DFT results

Q: What does DFT (r2SCAN) give for orthorhombic La5Ir2In2 [Cmce]?
A: The In 5s orbital occupancy per atom is 1.3, the centre of gravity of the occupied In 5s states with respect to the Fermi energy is -5.22 eV, the In 5p orbital occupancy per atom is 2.0 and the centre of gravity of the occupied In 5p states with respect to the Fermi energy is -1.16 eV.

Q: What does r2SCAN+rVV10 give for orthorhombic Cs3HgBr5 [Pnma]?
A: The Cs 5p orbital occupancy per atom is 6.0, the barycentre of the filled part of the Cs 5p band referenced to the valence band edge Ev is -6.72 eV, the Hg 5d orbital occupancy per atom is 10, the barycentre of the filled part of the Hg 5d band referenced to the valence band edge Ev is -5.67 eV, the Br 4p orbital occupancy per atom is 5.7 and the barycentre of the filled part of the Br 4p band referenced to the valence band edge Ev is -1.04 eV.

Q: What does DFT (r2SCAN) give for orthorhombic Fe5IrAl6 [Cmmm]?
A: The Fe 3d orbital occupancy per atom is 6.9, the centre of gravity of the occupied Fe 3d states with respect to the Fermi energy is -2.33 eV, the Ir 5d orbital occupancy per atom is 8.2, the centre of gravity of the occupied Ir 5d states with respect to the Fermi energy is -3.63 eV, the Al 3p orbital occupancy per atom is 2.4 and the centre of gravity of the occupied Al 3p states with respect to the Fermi energy is -4.31 eV.

Q: What does DFT (r2SCAN) give for tetragonal Ba2AgAu4In3 [P-4m2]?
A: The Ba 5p orbital occupancy per atom is 6.0, the centre of gravity of the occupied Ba 5p states with respect to the Fermi energy is -13.90 eV, the Ag 4d orbital occupancy per atom is 9.9, the centre of gravity of the occupied Ag 4d states with respect to the Fermi energy is -4.58 eV, the Au 5d orbital occupancy per atom is 9.7 and the centre of gravity of the occupied Au 5d states with respect to the Fermi energy is -4.64 eV.

Q: What does DFT (r2SCAN) give for tetragonal Ba2Pt3ZnSi4 [P-4m2]?
A: The Si 3p orbital occupancy per atom is 3.2 and the centre of gravity of the occupied Si 3p states with respect to the Fermi energy is -3.16 eV.

Task: estimate the r2SCAN+rVV10 result for tetragonal CuCd2GaSe4 [I-42m].
Answer: Cu 3d orbital occupancy per atom 9.8, barycentre of the filled part of the Cu 3d band referenced to the valence band edge Ev -1.38 eV, Cd 4d orbital occupancy per atom 10, barycentre of the filled part of the Cd 4d band referenced to the valence band edge Ev -8.61 eV, Ga 4s orbital occupancy per atom 1.0 and barycentre of the filled part of the Ga 4s band referenced to the valence band edge Ev -7.87 eV

Q: What does DFT (r2SCAN) give for Sc2Pd4InSn [R-3m]?
A: The Sc 3d orbital occupancy per atom is 1.7, the centre of gravity of the occupied Sc 3d states with respect to the Fermi energy is -2.61 eV, the Pd 4d orbital occupancy per atom is 9.3, the centre of gravity of the occupied Pd 4d states with respect to the Fermi energy is -3.47 eV, the In 5s orbital occupancy per atom is 1.2 and the centre of gravity of the occupied In 5s states with respect to the Fermi energy is -6.38 eV.

Task: estimate the r2SCAN+rVV10 result for trigonal RbTlCdCl6 [P312].
Answer: Rb 4p orbital occupancy per atom 6.0, barycentre of the filled part of the Rb 4p band referenced to the valence band edge Ev -8.16 eV, Tl 6s orbital occupancy per atom 1.0, barycentre of the filled part of the Tl 6s band referenced to the valence band edge Ev -5.47 eV, Tl 6p orbital occupancy per atom 1.3 and Cd 4d orbital occupancy per atom 10

Q: What does r2SCAN+rVV10 give for Tl3AgS2 [C2/m]?
A: The Tl 6s orbital occupancy per atom is 1.7, the barycentre of the filled part of the Tl 6s band referenced to the valence band edge Ev is -4.76 eV, the Tl 6p orbital occupancy per atom is 1.1, the Ag 4d orbital occupancy per atom is 9.8, the barycentre of the filled part of the Ag 4d band referenced to the valence band edge Ev is -3.35 eV and the S 3p orbital occupancy per atom is 4.7.

Task: estimate the r2SCAN+rVV10 result for C14H8CuF4N4O4 [P-1].
Answer: Cu 3d orbital occupancy per atom 9.3, barycentre of the filled part of the Cu 3d band referenced to the valence band edge Ev -2.19 eV, C 2p orbital occupancy per atom 2.4, barycentre of the filled part of the C 2p band referenced to the valence band edge Ev -5.72 eV, O 2p orbital occupancy per atom 4.7 and barycentre of the filled part of the O 2p band referenced to the valence band edge Ev -3.85 eV

Q: What does DFT (r2SCAN) give for monoclinic CaIn2F8 [C2/m]?
A: The In 5s orbital occupancy per atom is 0.4, the barycentre of the filled part of the In 5s band referenced to the valence band edge Ev is -3.96 eV, the In 5p orbital occupancy per atom is 0.5, the barycentre of the filled part of the In 5p band referenced to the valence band edge Ev is -2.38 eV, the F 2p orbital occupancy per atom is 5.7 and the barycentre of the filled part of the F 2p band referenced to the valence band edge Ev is -1.23 eV.

Q: What does r2SCAN+rVV10 give for triclinic C36H30As2N2O4Pd [P-1]?
A: The N 2p orbital occupancy per atom is 2.5, the barycentre of the filled part of the N 2p band referenced to the valence band edge Ev is -7.20 eV, the H 1s orbital occupancy per atom is 0.7, the barycentre of the filled part of the H 1s band referenced to the valence band edge Ev is -5.49 eV, the Pd 4d orbital occupancy per atom is 9.0 and the barycentre of the filled part of the Pd 4d band referenced to the valence band edge Ev is -1.82 eV.

Q: What does DFT (r2SCAN) give for Sc3HfIr2 [Pmc21]?
A: The Sc 3d orbital occupancy per atom is 1.8, the centre of gravity of the occupied Sc 3d states with respect to the Fermi energy is -2.00 eV, the Hf 5d orbital occupancy per atom is 2.9, the centre of gravity of the occupied Hf 5d states with respect to the Fermi energy is -2.27 eV, the Ir 5d orbital occupancy per atom is 8.1 and the centre of gravity of the occupied Ir 5d states with respect to the Fermi energy is -2.91 eV.

Task: estimate the DFT (r2SCAN) result for monoclinic Ag3MnCr2Se6 [C2/m].
Answer: Se 4p orbital occupancy per atom 4.8 and centre of gravity of the occupied Se 4p states with respect to the Fermi energy -3.13 eV

Task: estimate the DFT (r2SCAN) result for Ca3In3Ga8 [Immm].
Answer: Ga 4p orbital occupancy per atom 2.3 and centre of gravity of the occupied Ga 4p states with respect to the Fermi energy -3.46 eV

Q: What does DFT (r2SCAN) give for orthorhombic HfCoSi3 [Cmmm]?
A: The Hf 5d orbital occupancy per atom is 3.2, the centre of gravity of the occupied Hf 5d states with respect to the Fermi energy is -3.07 eV, the Co 3d orbital occupancy per atom is 8.1, the centre of gravity of the occupied Co 3d states with respect to the Fermi energy is -2.38 eV, the Si 3p orbital occupancy per atom is 2.8 and the centre of gravity of the occupied Si 3p states with respect to the Fermi energy is -4.41 eV.

Q: What does r2SCAN+U+rVV10 give for rhombohedral Cs4MnAs2Cl12 [R-3m]?
A: The Cs 5p orbital occupancy per atom is 6.0, the barycentre of the filled part of the Cs 5p band referenced to the valence band edge Ev is -6.99 eV, the Mn 3d orbital occupancy per atom is 5.2, the barycentre of the filled part of the Mn 3d band referenced to the valence band edge Ev is -2.97 eV, the As 4s orbital occupancy per atom is 1.9 and the barycentre of the filled part of the As 4s band referenced to the valence band edge Ev is -9.72 eV.

Q: What does DFT (r2SCAN) give for tetragonal Ba2Zn4Ge3Bi [P-4m2]?
A: The Ge 4p orbital occupancy per atom is 3.9, the centre of gravity of the occupied Ge 4p states with respect to the Fermi energy is -2.50 eV, the Bi 6s orbital occupancy per atom is 1.9, the centre of gravity of the occupied Bi 6s states with respect to the Fermi energy is -11.28 eV, the Bi 6p orbital occupancy per atom is 4.0 and the centre of gravity of the occupied Bi 6p states with respect to the Fermi energy is -3.25 eV.

Task: estimate the DFT (r2SCAN) result for tetragonal Pd9Sn2Te [P4/mmm].
Answer: Te 5s orbital occupancy per atom 1.8, centre of gravity of the occupied Te 5s states with respect to the Fermi energy -12.37 eV, Te 5p orbital occupancy per atom 3.9 and centre of gravity of the occupied Te 5p states with respect to the Fermi energy -5.24 eV

Task: estimate the DFT (r2SCAN) result for orthorhombic Ca2Pt5Ga4 [Fmmm].
Answer: Pt 5d orbital occupancy per atom 9.1, centre of gravity of the occupied Pt 5d states with respect to the Fermi energy -3.74 eV, Ga 4s orbital occupancy per atom 1.3, centre of gravity of the occupied Ga 4s states with respect to the Fermi energy -7.12 eV, Ga 4p orbital occupancy per atom 2.3 and centre of gravity of the occupied Ga 4p states with respect to the Fermi energy -3.80 eV

Task: estimate the DFT (r2SCAN) result for orthorhombic Pb2HgF6 [Immm].
Answer: Pb 6s orbital occupancy per atom 1.9, barycentre of the filled part of the Pb 6s band referenced to the valence band edge Ev -4.27 eV, Pb 6p orbital occupancy per atom 0.7, barycentre of the filled part of the Pb 6p band referenced to the valence band edge Ev -3.22 eV, Hg 5d orbital occupancy per atom 9.9 and barycentre of the filled part of the Hg 5d band referenced to the valence band edge Ev -4.13 eV

Q: What does DFT (r2SCAN) give for tetragonal Y2RuPdC [P4/mmm]?
A: The Y 4d orbital occupancy per atom is 1.9, the centre of gravity of the occupied Y 4d states with respect to the Fermi energy is -2.33 eV, the Ru 4d orbital occupancy per atom is 7.1, the centre of gravity of the occupied Ru 4d states with respect to the Fermi energy is -2.43 eV, the Pd 4d orbital occupancy per atom is 9.3 and the centre of gravity of the occupied Pd 4d states with respect to the Fermi energy is -2.79 eV.

Q: What does DFT (r2SCAN) give for orthorhombic ZrMnNi [Imma]?
A: The Zr 4d orbital occupancy per atom is 3.2, the centre of gravity of the occupied Zr 4d states with respect to the Fermi energy is -2.21 eV, the Mn 3d orbital occupancy per atom is 5.7, the centre of gravity of the occupied Mn 3d states with respect to the Fermi energy is -2.73 eV, the Ni 3d orbital occupancy per atom is 8.8 and the centre of gravity of the occupied Ni 3d states with respect to the Fermi energy is -2.39 eV.

Q: What does r2SCAN+U give for cubic AgCu3Co4O12 [Im-3]?
A: The O 2p orbital occupancy per atom is 4.9 and the centre of gravity of the occupied O 2p states with respect to the Fermi energy is -3.77 eV.

Q: What does DFT (r2SCAN) give for tetragonal ScNi4Cu8 [I4/mmm]?
A: The Sc 3d orbital occupancy per atom is 1.8, the centre of gravity of the occupied Sc 3d states with respect to the Fermi energy is -2.70 eV, the Ni 3d orbital occupancy per atom is 9.0, the centre of gravity of the occupied Ni 3d states with respect to the Fermi energy is -1.75 eV, the Cu 3d orbital occupancy per atom is 9.8 and the centre of gravity of the occupied Cu 3d states with respect to the Fermi energy is -3.10 eV.

Q: What does DFT (r2SCAN) give for monoclinic La6RuAu2O [P21/c]?
A: The La 5d orbital occupancy per atom is 2.1, the centre of gravity of the occupied La 5d states with respect to the Fermi energy is -1.84 eV, the La 4f orbital occupancy per atom is 0.2, the centre of gravity of the occupied La 4f states with respect to the Fermi energy is -1.98 eV, the Ru 4d orbital occupancy per atom is 7.4 and the centre of gravity of the occupied Ru 4d states with respect to the Fermi energy is -2.20 eV.

Q: What does r2SCAN+rVV10 give for monoclinic C6H8NO3P [P21]?
A: The O 2p orbital occupancy per atom is 5.0, the barycentre of the filled part of the O 2p band referenced to the valence band edge Ev is -2.87 eV, the N 2p orbital occupancy per atom is 4.0 and the barycentre of the filled part of the N 2p band referenced to the valence band edge Ev is -6.77 eV.

Task: estimate the r2SCAN+rVV10 result for monoclinic CaPtBr5 [C2/c].
Answer: Pt 5d orbital occupancy per atom 8.5, centre of gravity of the occupied Pt 5d states with respect to the Fermi energy -3.46 eV, Br 4p orbital occupancy per atom 5.4 and centre of gravity of the occupied Br 4p states with respect to the Fermi energy -3.01 eV

Task: estimate the DFT (r2SCAN) result for monoclinic CsPb(CO3)2 [C2/c].
Answer: Cs 5p orbital occupancy per atom 6.0, centre of gravity of the occupied Cs 5p states with respect to the Fermi energy -6.53 eV, Pb 6s orbital occupancy per atom 1.7, centre of gravity of the occupied Pb 6s states with respect to the Fermi energy -5.83 eV, Pb 6p orbital occupancy per atom 0.9 and centre of gravity of the occupied Pb 6p states with respect to the Fermi energy -5.36 eV

Q: What does DFT (r2SCAN) give for monoclinic La6Rh2In [C2/m]?
A: The In 5s orbital occupancy per atom is 1.3, the centre of gravity of the occupied In 5s states with respect to the Fermi energy is -5.22 eV, the In 5p orbital occupancy per atom is 2.2 and the centre of gravity of the occupied In 5p states with respect to the Fermi energy is -1.14 eV.

Task: estimate the DFT (r2SCAN) result for orthorhombic YNiGe2 [Immm].
Answer: Ge 4p orbital occupancy per atom 2.9 and centre of gravity of the occupied Ge 4p states with respect to the Fermi energy -3.41 eV

Task: estimate the DFT (r2SCAN) result for orthorhombic BaRuOF4 [Pbcm].
Answer: F 2p orbital occupancy per atom 5.7 and barycentre of the filled part of the F 2p band referenced to the valence band edge Ev -4.84 eV